DFT results

crystal; symmetry; functional; result
B2CaCoRu2; Cmmm, no. 65; r²SCAN+SOC; "orbital magnetic moment of cobalt with spins along c 0.061 μB; orbital magnetic moment of boron with spins along c 0.000 μB; m_orb(Co) for M ∥ a 0.063 μB; m_orb(B) for M ∥ a -0.003 μB"
MnRhAl2; P4/mmm; r²SCAN+SOC; "orbital magnetic moment of manganese with spins along c 0.025 μB; orbital magnetic moment of rhodium with spins along c 0.004 μB; m_orb(Mn) for M ∥ a 0.011 μB; m_orb(Rh) for M ∥ a 0.002 μB"
Pd3Pt12Ru; P4/mmm, no. 123; r²SCAN+SOC; "orbital magnetic moment of ruthenium with spins along c 0.095 μB; μ_orb of Ru (spins ∥ [110]) 0.114 μB"
FeNb2Si2; Immm, no. 71; r²SCAN+SOC; "orbital magnetic moment of iron with spins along c 0.057 μB; m_orb(Fe) for M ∥ b 0.071 μB"